DFT results

PET-OMat-S (machine-learned potential) gives platinum telluride (PtTe) (P6₃mc) a relative energy vs. the R-3m polymorph of 245.0 meV per atom.

GGA-PBEsol predicts that intermetallic AlCu (R-3m) has a basal-plane ρλ of 6.708 10⁻¹⁶ Ω m² and a product of resistivity and electron mean free path along the c direction of 9.786 10⁻¹⁶ Ω m².